BiPb2NbO6 (Amm2) by vdW-DF → directionally averaged hole effective mass (harmonic mean) 0.633 m_e
In3PAs2 (I-4m2) by LDA → elastic stiffness constant C44 39.39 GPa, Poisson's ratio (Hill) 0.298, empirically predicted hardness HV 4.458 GPa, vL (polycrystal) 4.332 km s⁻¹, S-wave velocity of the polycrystalline material 2.323 km s⁻¹, Debye temperature ΘD from the average sound velocity 258.8 K
CdZnSSe (R3m), under biaxial strain of +1% in the (0001) plane, other dimensions fixed by PBEsol → wavenumber of the lowest-lying optical phonon at the Brillouin zone centre (negative if imaginary) 47.26 cm-1
MgTi2S2Se2 (C2/m) by SevenNet-0 (machine-learned potential) → compression modulus 61 GPa
Sn3MoS2Se6 (P3m1) by rSCAN (remark: doubtful: it includes the strain energy of another functional's geometry) → heat of formation -0.21 eV/atom
Hf4Zr2C3N3 (Cm) by MACE-MPA-0 (machine-learned potential) (remark: without LO-TO splitting) → top zone-centre optical mode 614 cm-1
Pt3Fe (Pm-3m), on the lattice of Ni3Fe by PBE (remark: without LO-TO splitting) → top zone-centre optical mode 361 cm-1
ZrSi2O6 (C2) by HSE06 → calculated VBM–CBM gap 6.81 eV